First-principles data

GGA-PBEsol run on tetragonal Ti₄NbMo₃N₄ in I4mm (remark: doubtful: the cells may differ in a second way, such as a distortion that only some of them made, so their differences needn't come from the stated change) finished: energy of mixing from TiMoN and TiNbN in the P4/nmm structure = 25.12 meV/atom
HSEsol run on tetragonal Ti₂NbMoN₂ in P4mm (remark: doubtful: the cells may differ in a second way, such as a distortion that only some of them made, so their differences needn't come from the stated change) finished: energy of mixing from TiMoN and TiNbN in the P4/nmm structure = 46.25 meV/atom